First-principles data

crystal & system & functional & remark & result \\
\hline
Si–H bond-breaking reaction of the model silicon cluster Si(SiH3)3-H with water in the aqueous phase & 2 additional explicit water molecules, pure water, direct pathway without an adduct & DLPNO-CCSD(T)/CBS//B3LYP-D4 plus ωB97M-V/SMD solvation & this method missed its lab check & Gibbs energy of the reactant complex relative to the separated reactants (25 °C) 27.8 kJ/mol; Gibbs energy of the transition state relative to the separated reactants (Si-O forms, Si-H breaks and 3 H transfers, 25 °C) 172.8 kJ/mol; Gibbs energy of the product complex relative to the separated reactants (25 °C) -14.8 kJ/mol \\
B-O bond-breaking reaction in wet etching of borosilicate glass (modeled as a B(OH)2-OSi(OH)3 cluster) by aqueous H3PO4 & explicit solvation by 6 further H2O, 1 mol dm⁻³ etchant, by an associative mechanism & ωB97M-V/SMD//B3LYP-D4 & this method missed its lab check & Gibbs energy of the reactant complex relative to the separated reactants (25 °C) 9.6 kJ/mol; Gibbs energy of the first transition state relative to the separated reactants (B-O forms and H transfer, 25 °C) 36.1 kJ/mol; Gibbs energy of the intermediate relative to the separated reactants (adduct, 25 °C) 30.2 kJ/mol; Gibbs energy of the second transition state relative to the separated reactants (B-O breaks and H transfer, 25 °C) 54.2 kJ/mol; Gibbs energy of the product complex relative to the separated reactants (25 °C) 37.2 kJ/mol \\
wet-etch step in which HF in water breaks the Si-Ge bond of the SiGe cluster model Si(GeH3)(OH)2-GeH3 & no further explicit waters, etchant at 1 mol/L, direct path with no adduct & DLPNO-CCSD(T)/CBS//B3LYP-D4 plus ωB97M-V/SMD solvation & this method missed its lab check & Gibbs energy of the reactant complex relative to the separated reactants (25 °C) 7.3 kJ/mol; Gibbs energy of the transition state relative to the separated reactants (Si-F forms, Si-Ge breaks and H transfer, 25 °C) 172.9 kJ/mol; Gibbs energy of the product complex relative to the separated reactants (25 °C) -115.7 kJ/mol \\
aqueous cleavage of the Si-C bond of SiF3-C≡CH (a cluster model of a low-k film, as made or after a plasma) by OH⁻ & explicit solvation by 3 further H2O, 1 mol dm⁻³ etchant, by an associative mechanism & ωB97M-V/C-PCM//B3LYP-D4 & this method missed its lab check & Gibbs energy of the reactant complex relative to the separated reactants (25 °C) 37.5 kJ/mol; Gibbs energy of the first intermediate relative to the separated reactants (adduct, 25 °C) -91.8 kJ/mol; Gibbs energy of the second transition state relative to the separated reactants (Si-C breaks, 25 °C) -8.6 kJ/mol; Gibbs energy of the second intermediate relative to the separated reactants (with the bond broken and a new group on the center, 25 °C) -21.0 kJ/mol; Gibbs energy of the product complex relative to the separated reactants (25 °C) -148.4 kJ/mol \\
the aqueous oxidation of the Si-H bond of SiH2(SiH3)-H (a cluster model of silicon) by H2O2 with HF & 3 further explicit waters, etchant at 1 mol/L, its parts already together, multistep oxidation & ωB97M-V/SMD//B3LYP-D4 & this method missed its lab check & Gibbs energy of the reactant complex relative to the separated reactants (25 °C) 28.0 kJ/mol; Gibbs energy of the first transition state relative to the separated reactants (Si-F forms and 2 H transfers, 25 °C) 90.7 kJ/mol; Gibbs energy of the intermediate relative to the separated reactants (adduct, 25 °C) 82.6 kJ/mol; Gibbs energy of the second transition state relative to the separated reactants (H-O forms, Si-H breaks, O-O breaks and H transfer, 25 °C) 140.6 kJ/mol; Gibbs energy of the product complex relative to the separated reactants (25 °C) -393.9 kJ/mol \\
H3O⁺-mediated hydrolysis of the Si–C bond of the SiC or SiCO model cluster Si(OH)3-CH2Si(OH)3 in water & 1 M etchant, +3 explicit H2O, dissociative route & ωB97M-V/SMD//B3LYP-D4 & this method missed its lab check; probably too high, as the hydronium must stay beside the bond & Gibbs energy of the reactant complex relative to the separated reactants (25 °C) 31.3 kJ/mol; Gibbs energy of the first transition state relative to the separated reactants (H transfer, 25 °C) 164.2 kJ/mol; Gibbs energy of the first intermediate relative to the separated reactants (with the bond whole, 25 °C) 138.4 kJ/mol; Gibbs energy of the second transition state relative to the separated reactants (Si-C breaks and H transfer, 25 °C) 157.1 kJ/mol; Gibbs energy of the second intermediate relative to the separated reactants (with the bond broken and nothing in its place, 25 °C) 142.5 kJ/mol; Gibbs energy of the product complex relative to the separated reactants (25 °C) -49.5 kJ/mol \\
the aqueous cleavage of the Si-O bond of SiH(CH3)2-OSiH3 (a cluster model of a silylated oxide or low-k film) by acid hydrolysis with H3O⁺ & 3 further explicit waters, etchant at 1 mol/L, associative path & r2SCAN-D4/SMD//B3LYP-D4 & this method missed its lab check; probably too high, as the hydronium must stay beside the bond & Gibbs energy of the reactant complex relative to the separated reactants (25 °C) 38.1 kJ/mol; Gibbs energy of the intermediate relative to the separated reactants (adduct, 25 °C) 89.0 kJ/mol; Gibbs energy of the product complex relative to the separated reactants (25 °C) 47.8 kJ/mol \\
F⁻-induced Al–N bond scission in the AlN model cluster Al(NH2)2(NH3)-NHAl(NH2)2(NH3) in water & extra explicit waters: 3, etchant: 1 M, path: new group binds to the metal first & ωB97M-V/C-PCM//B3LYP-D4 & this method missed its lab check; includes the metal's uptake of water; the metal may hold too few waters; forms with a further bridge, which can be much lower, were left out & Gibbs energy of the reactant complex relative to the separated reactants (25 °C) -107.6 kJ/mol; Gibbs energy of the first transition state relative to the separated reactants (Al-F forms, 25 °C) -40.6 kJ/mol; Gibbs energy of the first intermediate relative to the separated reactants (with the bond whole and a new group other than water on the metal, 25 °C) -102.2 kJ/mol; Gibbs energy of the second transition state relative to the separated reactants (H transfer, 25 °C) -60.1 kJ/mol; Gibbs energy of the second intermediate relative to the separated reactants (with the bond whole and a new group other than water on the metal, 25 °C) -84.1 kJ/mol; Gibbs energy of the third transition state relative to the separated reactants (Al-N breaks, 25 °C) -58.3 kJ/mol \\
the aqueous cleavage of the Si-O bond of Si(CH3)(OH)2-OSiH3 (a cluster model of a low-k organosilicate) by acid hydrolysis with H3O⁺ & no further explicit waters, etchant at 1 mol/L, associative path & ωB97M-V/SMD//B3LYP-D4 & this method missed its lab check; with so few waters the separated reactants lie too high, so the etchant seems too reactive & Gibbs energy of the reactant complex relative to the separated reactants (25 °C) -7.2 kJ/mol; Gibbs energy of the first transition state relative to the separated reactants (Si-O forms, 25 °C) 62.3 kJ/mol; Gibbs energy of the intermediate relative to the separated reactants (adduct, 25 °C) 50.7 kJ/mol; Gibbs energy of the second transition state relative to the separated reactants (Si-O breaks, 25 °C) 54.8 kJ/mol; Gibbs energy of the product complex relative to the separated reactants (25 °C) 24.5 kJ/mol \\
aqueous scission of the silicon–nitrogen bond in Si(CH3)(NH2)2-NHSiH3 (a molecular model for SiCN) by H3PO4 in the presence of H3O⁺ & microsolvated by 3 additional H2O, c(preassociated etchant) = 1 mol/L, associative path & LC-ωPBE-D3(BJ)/SMD//B3LYP-D4 & this method missed its lab check & Gibbs energy of the reactant complex relative to the separated reactants (25 °C) -45.2 kJ/mol; Gibbs energy of the first transition state relative to the separated reactants (Si-O forms, 25 °C) -28.0 kJ/mol; Gibbs energy of the first intermediate relative to the separated reactants (adduct, 25 °C) -98.7 kJ/mol; Gibbs energy of the second transition state relative to the separated reactants (H transfer, 25 °C) -62.9 kJ/mol; Gibbs energy of the second intermediate relative to the separated reactants (adduct, 25 °C) -77.0 kJ/mol; Gibbs energy of the third transition state relative to the separated reactants (Si-N breaks, 25 °C) -51.8 kJ/mol \\
cleavage of the Si–Si bond in the Si cluster model Si(OH)3-SiH(SiH3)2 by HF in water & explicit solvation by 3 further H2O, 1 mol dm⁻³ etchant, by an associative mechanism & ωB97M-V/SMD//B3LYP-D4 & this method missed its lab check & Gibbs energy of the reactant complex relative to the separated reactants (25 °C) 19.6 kJ/mol; Gibbs energy of the first transition state relative to the separated reactants (Si-F forms, 25 °C) 49.7 kJ/mol; Gibbs energy of the first intermediate relative to the separated reactants (adduct, 25 °C) 36.7 kJ/mol; Gibbs energy of the second transition state relative to the separated reactants (Si-Si breaks, 25 °C) 60.9 kJ/mol; Gibbs energy of the second intermediate relative to the separated reactants (with the bond broken and a new group on the center, 25 °C) 37.5 kJ/mol; Gibbs energy of the product complex relative to the separated reactants (25 °C) -105.4 kJ/mol \\
wet-etch step in which HF in water breaks the Ga-O bond of the Ga2O3 cluster model Ga(OH)F(H2O)-OGa(OH)2(H2O) & extra explicit waters: 3, etchant: 1 M, path: new group binds to the metal first & ωB97M-V/C-PCM//B3LYP-D4 & this method missed its lab check; includes the metal's uptake of water; the metal may hold too few waters; forms with a further bridge, which can be much lower, were left out & Gibbs energy of the reactant complex relative to the separated reactants (25 °C) -39.9 kJ/mol; Gibbs energy of the first transition state relative to the separated reactants (Ga-F forms and H transfer, 25 °C) -5.7 kJ/mol; Gibbs energy of the product complex relative to the separated reactants (25 °C) -34.9 kJ/mol \\
H3O⁺-promoted hydrolysis of the Si–N bond of the Si3N4 model cluster SiF3-NHSiH3 in water & no further explicit waters, etchant at 1 mol/L, associative path & LC-ωPBE-D3(BJ)/SMD//B3LYP-D4 & this method missed its lab check; with so few waters the separated reactants lie too high, so the etchant seems too reactive & Gibbs energy of the reactant complex relative to the separated reactants (25 °C) 16.8 kJ/mol; Gibbs energy of the first transition state relative to the separated reactants (Si-O forms, 25 °C) 24.8 kJ/mol; Gibbs energy of the intermediate relative to the separated reactants (adduct, 25 °C) -16.9 kJ/mol; Gibbs energy of the second transition state relative to the separated reactants (Si-N breaks and H transfer, 25 °C) 80.6 kJ/mol; Gibbs energy of the product complex relative to the separated reactants (25 °C) -79.0 kJ/mol \\
the aqueous cleavage of the Ti-N bond of Ti(OH)3-NHTi(OH)3 (a cluster model of the oxidised surface of a nitride of Ti) by H2SO4 & 3 further explicit waters, etchant at 1 mol/L, its parts already together, a path on which the metal first binds the new group & ωB97M-V/C-PCM//B3LYP-D4 & this method missed its lab check; includes the metal's uptake of water; the metal may hold too few waters; forms with a further bridge, which can be much lower, were left out & Gibbs energy of the reactant complex relative to the separated reactants (25 °C) -100.0 kJ/mol; Gibbs energy of the first transition state relative to the separated reactants (Ti-O forms, 25 °C) -88.8 kJ/mol; Gibbs energy of the second transition state relative to the separated reactants (Ti-O forms, 25 °C) -111.9 kJ/mol; Gibbs energy of the third transition state relative to the separated reactants (Ti-N breaks, 25 °C) -101.1 kJ/mol \\
silicon nitride wet-etch step in which aqueous HF with H3PO4 breaks the Si-N bond of the model cluster Si(NH2)F2-N(SiH3)2 & microsolvated by 3 additional H2O, c(preassociated etchant) = 1 mol/L, associative path & PBE0-D3(BJ)/SMD//B3LYP-D4 & this method missed its lab check & Gibbs energy of the reactant complex relative to the separated reactants (25 °C) 19.4 kJ/mol; Gibbs energy of the first intermediate relative to the separated reactants (adduct, 25 °C) -28.3 kJ/mol; Gibbs energy of the second transition state relative to the separated reactants (Si-O forms, 25 °C) -0.6 kJ/mol; Gibbs energy of the third intermediate relative to the separated reactants (adduct, 25 °C) -61.6 kJ/mol; Gibbs energy of the fourth transition state relative to the separated reactants (Si-N breaks, 25 °C) -35.4 kJ/mol; Gibbs energy of the product complex relative to the separated reactants (25 °C) -65.0 kJ/mol \\
the aqueous cleavage of the Si-Si bond of SiF3-Si(SiH3)2GeH3 (a cluster model of SiGe) by HF2⁻ & 3 further explicit waters, etchant at 1 mol/L, associative path & r2SCAN-D4/SMD//B3LYP-D4 & this method missed its lab check & Gibbs energy of the reactant complex relative to the separated reactants (25 °C) 17.3 kJ/mol; Gibbs energy of the first intermediate relative to the separated reactants (adduct, 25 °C) -14.7 kJ/mol; Gibbs energy of the second transition state relative to the separated reactants (Si-F forms and H transfer, 25 °C) -0.6 kJ/mol; Gibbs energy of the second intermediate relative to the separated reactants (adduct, 25 °C) -20.0 kJ/mol; Gibbs energy of the third transition state relative to the separated reactants (Si-Si breaks, 25 °C) 6.7 kJ/mol; Gibbs energy of the third intermediate relative to the separated reactants (with the bond broken and a new group on the center, 25 °C) -17.7 kJ/mol \\
aqueous-phase Si–N bond cleavage of Si(OSiH3)3–NHSiH3 (silicon oxynitride cluster) involving two HF & microsolvated by 3 additional H2O, c(preassociated etchant) = 1 mol/L, associative path & LC-ωPBE-D3(BJ)/SMD//B3LYP-D4 & this method missed its lab check & Gibbs energy of the reactant complex relative to the separated reactants (25 °C) 32.6 kJ/mol; Gibbs energy of the first transition state relative to the separated reactants (Si-F forms, 25 °C) 49.0 kJ/mol; Gibbs energy of the intermediate relative to the separated reactants (adduct, 25 °C) 6.2 kJ/mol; Gibbs energy of the second transition state relative to the separated reactants (Si-N breaks, 25 °C) 22.9 kJ/mol; Gibbs energy of the product complex relative to the separated reactants (25 °C) -31.8 kJ/mol \\
Si–Si oxidation in Si(OH)3–SiH2F (Si cluster model) by CH3COOOH(aq) & microsolvated by 3 additional H2O, c(etchant) = 1 mol/L, oxidation in multiple steps & ωB97M-V/C-PCM//B3LYP-D4 & this method missed its lab check & Gibbs energy of the reactant complex relative to the separated reactants (25 °C) 16.1 kJ/mol; Gibbs energy of the intermediate relative to the separated reactants (with the bond whole, 25 °C) 40.7 kJ/mol; Gibbs energy of the second transition state relative to the separated reactants (Si-O forms, Si-Si breaks and O-O breaks, 25 °C) 63.2 kJ/mol; Gibbs energy of the product complex relative to the separated reactants (25 °C) -567.3 kJ/mol \\
wet-etch step in which HCl in water breaks the Ti-O bond of the TiO2 cluster model Ti(OH)2F-OTi(OH)3 & 3 extra explicit H2O, [preassociated etchant] = 1 M, via initial coordination of the entering group to the metal & ωB97M-V/C-PCM//B3LYP-D4 & this method missed its lab check; includes the metal's uptake of water; the metal may hold too few waters; forms with a further bridge, which can be much lower, were left out & Gibbs energy of the reactant complex relative to the separated reactants (25 °C) -59.5 kJ/mol; Gibbs energy of the first transition state relative to the separated reactants (Ti-Cl forms, 25 °C) -13.1 kJ/mol; Gibbs energy of the intermediate relative to the separated reactants (with the bond whole and a new group other than water on the metal, 25 °C) -51.0 kJ/mol; Gibbs energy of the second transition state relative to the separated reactants (Ti-O breaks, 25 °C) -1.5 kJ/mol; Gibbs energy of the product complex relative to the separated reactants (25 °C) -31.7 kJ/mol \\
the aqueous cleavage of the Al-N bond of Al(OH)F(H2O)-NHAl(OH)2(H2O) (a cluster model of AlN) by HCl & 3 further explicit waters, etchant at 1 mol/L, its parts already together, a path on which the metal first binds the new group & LC-ωPBE-D3(BJ)/SMD//B3LYP-D4 & this method missed its lab check; includes the metal's uptake of water; the metal may hold too few waters; forms with a further bridge, which can be much lower, were left out & Gibbs energy of the reactant complex relative to the separated reactants (25 °C) -59.7 kJ/mol; Gibbs energy of the first transition state relative to the separated reactants (Al-Cl forms, 25 °C) -8.4 kJ/mol; Gibbs energy of the intermediate relative to the separated reactants (with the bond whole and a new group other than water on the metal, 25 °C) -41.0 kJ/mol; Gibbs energy of the second transition state relative to the separated reactants (Al-N breaks and H transfer, 25 °C) 27.7 kJ/mol; Gibbs energy of the product complex relative to the separated reactants (25 °C) -79.6 kJ/mol \\
aqueous cleavage of the Hf-O bond of Hf(OH)3-OZr(OH)3 (a cluster model of doped or mixed HfO2) by F⁻ & extra explicit waters: 3, etchant: 1 M, path: new group binds to the metal first & r2SCAN-D4/SMD//B3LYP-D4 & this method missed its lab check; includes the metal's uptake of water; the metal may hold too few waters; forms with a further bridge, which can be much lower, were left out & Gibbs energy of the reactant complex relative to the separated reactants (25 °C) -58.3 kJ/mol; Gibbs energy of the first transition state relative to the separated reactants (Hf-F forms, 25 °C) -38.1 kJ/mol; Gibbs energy of the intermediate relative to the separated reactants (with the bond whole and a new group other than water on the metal, 25 °C) -114.0 kJ/mol; Gibbs energy of the second transition state relative to the separated reactants (Hf-O breaks, 25 °C) -63.1 kJ/mol \\
wet-etch reaction in which aqueous OH⁻ breaks the Si-Si bond of silicon modeled as a SiH(SiH3)2-SiH3 cluster & explicit solvation by 4 further H2O, 1 mol dm⁻³ etchant, by an associative mechanism & LC-ωPBE-D3(BJ)/SMD//B3LYP-D4 & this method missed its lab check & Gibbs energy of the reactant complex relative to the separated reactants (25 °C) 29.6 kJ/mol; Gibbs energy of the first transition state relative to the separated reactants (Si-O forms, 25 °C) 53.3 kJ/mol; Gibbs energy of the first intermediate relative to the separated reactants (adduct, 25 °C) 45.8 kJ/mol; Gibbs energy of the second transition state relative to the separated reactants (Si-Si breaks, 25 °C) 75.6 kJ/mol; Gibbs energy of the second intermediate relative to the separated reactants (with the bond broken and a new group on the center, 25 °C) 67.1 kJ/mol; Gibbs energy of the third transition state relative to the separated reactants (H transfer, 25 °C) 64.7 kJ/mol \\
Si-H bond of SiH2(SiH3)-H, a cluster model of Si, cleaved in water by HF2⁻ with NH4⁺ & microsolvated by 3 additional H2O, c(preassociated etchant) = 1 mol/L, associative path & DLPNO-CCSD(T)/CBS//B3LYP-D4 plus ωB97M-V/SMD solvation & this method missed its lab check & Gibbs energy of the reactant complex relative to the separated reactants (25 °C) 35.0 kJ/mol; Gibbs energy of the first transition state relative to the separated reactants (Si-F forms and H transfer, 25 °C) 85.1 kJ/mol; Gibbs energy of the intermediate relative to the separated reactants (adduct, 25 °C) 80.7 kJ/mol; Gibbs energy of the second transition state relative to the separated reactants (Si-H breaks and H transfer, 25 °C) 84.4 kJ/mol; Gibbs energy of the product complex relative to the separated reactants (25 °C) -47.4 kJ/mol \\
Si-H cleavage, SiH(GeH3)2-H cluster for SiGe, HF with H3O⁺, aqueous & direct mechanism with no adduct intermediate, 3 additional explicit waters, preformed etchant complex at 1 mol/L & LC-ωPBE-D3(BJ)/SMD//B3LYP-D4 & this method missed its lab check & Gibbs energy of the reactant complex relative to the separated reactants (25 °C) 27.2 kJ/mol; Gibbs energy of the transition state relative to the separated reactants (Si-F forms, Si-H breaks and 3 H transfers, 25 °C) 102.7 kJ/mol; Gibbs energy of the product complex relative to the separated reactants (25 °C) -28.5 kJ/mol \\